r²SCAN run on Ac3Ta2N5S2 [I4/mmm] finished: mean Bader charge (Ac) = 2.09 e, mean Bader charge (Ta) = 2.57 e, mean Bader charge (N) = -1.73 e, mean Bader charge (S) = -1.37 e
r²SCAN run on MgKCl3 [#127] finished: mean Bader charge (K) = 0.88 e, mean Bader charge (Mg) = 1.75 e, mean Bader charge (Cl) = -0.88 e